Simulation summary

HSE12 predicts that the (110) surface of Mg4In3Ga (space group P4/mmm) (4.5 Å film) (remark: doubtful) has a DOS within ~0.2 eV of EF of 0.287 states/eV per atom.
DFT-HSE06 predicts that La₆PdPt₃Ge₄ (space group #5) has a formation energy per atom of -1.1 eV per atom.
PBEsol+DMFT gives Fe₆SiGe₂ (space group #189) a long-time d-shell moment in the paramagnet (maximum over sites) of 1.696 Bohr magnetons, a largest instantaneous d-electron local moment of 2.241 Bohr magnetons and a quasiparticle mass enhancement 1/Z of 3.492.
DFT-r2SCAN gives an yttrium atom occupying a vanadium lattice site in L12 VPd₃ (1 out of 8) a DOS within ~0.4 eV of EF of 0.800 states/eV per atom, a spin polarization near EF of 54.84 %, a net magnetic moment of the simulation cell (spin only) of 10.54 Bohr magnetons and a maximum local spin moment of 1.812 Bohr magnetons.
r²SCAN+SOC gives the (001) surface of Zr4TaN4 (space group I4/m) (9.2 Å film) a surface energy per unit area of 1.7 J/m2.
DFT-r2SCAN gives the (112̄0) surface of MgHfAs₂ (space group #166) (5.7 Å slab) a DOS within ~0.2 eV of EF of 0.417 states/eV per atom.
DFT-PBEsol predicts that MgHg2Te3 (space group Cc) has a formation energy per atom of -0.4 eV per atom.
DFT-r2SCAN gives the (010) surface of NbW₃Mo (space group #42) (6.7 Å slab) a mean nearest-neighbour distance of 2.707 Å, a slab thickness d between the centres of the outermost atoms of 4.691 Å and a minimum nearest-neighbour distance of 2.677 Å.
SevenNet-0 (machine-learned potential) gives the (100) surface of BaMgPtGe₂ (space group #119) (4.4 Å slab) a surface energy per unit area of 0.4 J/m2.
PET-MAD-S 1.6 (machine-learned potential) predicts that Ti₆AuAs₂ (space group #189) has a formation energy per atom of -0.7 eV per atom.
DFT-HSE06 predicts that a tantalum atom occupying a zirconium lattice site (14-fold site) in Zr₆CoGa₂ (space group #189) (x_Ta = 5.56%) has a DOS within ~0.4 eV of EF of 0.791 states/eV per atom.
DFT-HSE06 gives the (101̄0) surface of Sc₂BiSe (space group #166) (6.9 Å slab) (remark: doubtful: it includes the strain energy of another functional's geometry) a surface energy per unit area of 0.6 J/m2.
DFT-r2SCAN predicts that Li2CdSiTe3Se (space group Cm) has a cell volume per atom of 29 Å3/atom.
PBEsol+DMFT predicts that a neutral chromium vacancy in HfCrAl₄ (space group #51) (24-atom supercell) has a long-time d-shell moment in the paramagnet (maximum over sites) of 1.510 Bohr magnetons and a largest instantaneous d-electron local moment of 2.455 Bohr magnetons.
rev-vdW-DF2 gives a zirconium atom occupying a barium lattice site (site 1 of 2) in Ba₂PtCu (space group #160) (1 out of 14) (remark: doubtful: it includes the strain energy of another functional's geometry) a ΔE_sub of 1.2 eV.
DFT-r2SCAN predicts that an antimony atom occupying a tin lattice site in Cs₂SnHgBr₆ (space group #225) (1 out of 4) (remark: doubtful: the k-mesh, or the interpolation on it, may be too coarse) has a ΔE_sub of 0.5 eV.
PBEsol+DMFT gives a (100) film of CrCo₅ (~7 Å thick ({110} of the parent cubic lattice), outermost Co replaced by Rh) a long-time d-shell moment in the paramagnet (maximum over sites) of 0.563 Bohr magnetons, a largest instantaneous d-electron local moment of 2.121 Bohr magnetons and a quasiparticle mass enhancement 1/Z of 1.630.
DFT-r2SCAN gives gallium antimonide (space group #119) a cell volume per atom of 23 Å3/atom.
DFT-PBEsol gives a tungsten atom occupying a copper lattice site in 2H-YCuO₂ (space group #194) (1 out of 8) a net magnetic moment of the simulation cell (spin only) of 1 Bohr magnetons and a maximum local spin moment of 0.390 Bohr magnetons.
DFT-PBEsol predicts that the (101̄0) surface of Fe₂CoNi₃ (space group #164) (6.4 Å slab) has a DOS within ~0.2 eV of EF of 1.128 states/eV per atom, a spin polarization near EF of -73.08 % and a maximum local spin moment of 2.860 Bohr magnetons.
PBEsol+SOC gives Mn₂FeCoAl₂ (space group #99) a DOS within ~0.4 eV of EF of 0.762 states/eV per atom, a maximum local spin moment of 2.095 Bohr magnetons and a magnitude of the largest atomic orbital magnetic moment of 0.046 Bohr magnetons.
DFT-r2SCAN predicts that BeZnSn₂As₄ (space group #82) has a cell volume per atom of 24 Å3/atom.
DFT-PBEsol gives MnW₃B₈ (space group #6) a DOS within ~0.4 eV of EF of 0.332 states/eV per atom, a spin polarization near EF of 3.35 %, a maximum local spin moment of 0.850 Bohr magnetons and a mixing energy relative to MnB₂ and WB₂ in the R3̄m structure of 21.03 meV/atom.
r²SCAN+rVV10 gives a neutral Ti interstitial in MgHfTi2O7 (space group C2) (33-atom cell) a net magnetic moment of the simulation cell (spin only) of 2 Bohr magnetons and a maximum local spin moment of 1.016 Bohr magnetons.